DFT results

| Formula | Symmetry | Case | Theory | Remark | V/N [Å³/atom] |
|---|---|---|---|---|---|
| La2AlSi2 | Immm, orthorhombic | - | DFT-PBEsol | - | 23 |
| Ba2HFI2 | P-4m2 | -0.8% uniaxial strain along [110] | optPBE-vdW | - | 29 |
| ordered GaP0.25As0.25Sb0.5 | Pmm2, orthorhombic | uniaxial [010] strain of -0.75% | SevenNet-0+D3(BJ) (machine-learned potential) | - | 25 |
| antiperovskite Sr3SnO | - | -1.2% (001) biaxial strain | DFT (LDA) | - | 25 |
| Ga4AlN4As | I-4m2, tetragonal | 5 GPa | SevenNet-0 (machine-learned potential) | doubtful: it relaxed to a cell whose proportions differ from the given one's by over 8% | 13 |
| SrCuIn3 | I4mm | - | WC | - | 24 |
| Ni5Al3 | Cmmm, orthorhombic | - | DFT (LDA) | - | 11 |
| ScPd2Cu | P4/mmm, tetragonal | - | DFT-r2SCAN | - | 15 |
| Sc3Al2N5 | C2/m | - | DFT-PBEsol | - | 10 |
| Na3Cd2Cl7 | I4/mmm, tetragonal | - | DFT-PBEsol | - | 26 |
| ordered Ta1.5Nb1.5Ir | R32, rhombohedral | - | DFT-r2SCAN | - | 17 |
| VRuO4 | Cmmm, orthorhombic | - | CHGNet 0.3.0 (machine-learned potential) | doubtful: it relaxed to a cell whose proportions differ from the given one's by over 8% | 11 |